First-principles data

| Crystal | Case | Theory | Remark | Trap energy above the o-Hf$_{0.5}$Zr$_{0.5}$O$_2$ valence band maximum, +2/+1 transition [eV] |
|---|---|---|---|---|
| hafnium on the silicon site near the interface of o-Hf$_{0.5}$Zr$_{0.5}$O$_2$(100) on a-SiO$_2$ | 1.0 Å into the amorphous SiO2 from interface 2, at a site bonded to 5 O | HISS | one site in one model; a metastable level in HSE06; involves a charge at which the stack's own anions bond to each other; the same calculation in HSE06 missed its lab check | 2.60 |